Simulation summary

La2Al3Ge (P-6m2) (on the lattice of Sr2Al3Ge) was studied in hybrid DFT (HSE06), where its D(E) averaged from about 0.2 eV below to about 0.2 eV above E_F equals 0.376 states/eV per atom.

Within DFT-LDA, the Ti-Ta-Nb compound TiTaNb₂ (No. 216) is found to have a D(E) averaged from about 0.2 eV below to about 0.2 eV above E_F of 1.719 states/eV per atom and an average Fermi velocity of 4.285 10⁵ m/s.

Ti2AlC MAX phase (P63/mmc) was studied in HISS+SOC, where its D(E) averaged from about 0.2 eV below to about 0.2 eV above E_F equals 0.230 states/eV per atom.

Within DFT (PBEsol), SrCaIr₂Fe₂Si₄ (No. 21) (keeping the SrCaIr₂Fe₂Ge₄ lattice) is found to have a D(E) averaged from about 0.2 eV below to about 0.2 eV above E_F of 0.647 states/eV per atom.

the zirconium aluminum carbide ZrAlC (No. 129) was studied in AM05, where its D(E) averaged from about 0.2 eV below to about 0.2 eV above E_F equals 0.321 states/eV per atom.

V3W5 (P4/mmm) (on the lattice of Ta3W5) was studied in DFT (PBEsol), where its D(E) averaged from about 0.2 eV below to about 0.2 eV above E_F equals 0.611 states/eV per atom.

HfWGeSi₃ (No. 99) was studied in hybrid DFT (HSE06), where its D(E) averaged from about 0.2 eV below to about 0.2 eV above E_F equals 0.210 states/eV per atom.

Sc₂ZrPdCu₂Al₃ (No. 38) was studied in DFT (r2SCAN), where its D(E) averaged from about 0.2 eV below to about 0.2 eV above E_F equals 0.640 states/eV per atom.